DFT results

silicon-doped 2H-WS2 (P63/mmc) at a doping level of 7.7×10²⁰ atoms/cm³ (2.08% S-site substitution), layered bulk, neutral dopants in a periodic supercell, undoped r2SCAN+rVV10 lattice parameters, without SOC / r2SCAN on r2SCAN+rVV10 geometries (remark: not checked against measurements; the valence band edge is ill-defined) / calculated mean energy of the impurity band in the gap (above the valence band edge): 0.14 eV / calculated bottom of the impurity band in the gap (above the valence band edge): 0.05 eV / calculated top of the impurity band in the gap (above the valence band edge): 0.34 eV / filling of the impurity band in the gap: 0.0 % / share on Si of the impurity band in the gap: 22 % / share on Si's neighbors of the impurity band in the gap: 22 %